crystal, symmetry, system, method, remark, result
TiRu, Pm-3m, "Nb incorporated on the Ti sublattice, chemical potentials bounded by the elemental phases or spontaneous vacancy formation, competing compounds not considered", DFT (r2SCAN), not checked against measurements, "Nb impurity formation energy in the Ru-rich limit, referenced to bulk Nb -0.66 eV; Nb impurity formation energy in the Ti-rich limit, referenced to bulk Nb 1.03 eV"
TaN (tantalum nitride), P-6m2, "S interstitial defect, most stable configuration, S on the site of a displaced N atom, 6 Ta and 4 N neighboring S, host N left off lattice positions, relative to S2 gas", DFT (r2SCAN), "not checked against measurements; the small cell strains the interstitial, raising its energy", heat of solution without zero-point correction 6.15 eV; heat of solution with zero-point correction 6.22 eV